monoclinic Cd2SSe (Cm, monoclinic); r2SCAN; CBM effective mass: 0.12 m_e
tetragonal Hf3ZrO8 (P-4m2, tetragonal); r2SCAN; CBM effective mass: 1.07 m_e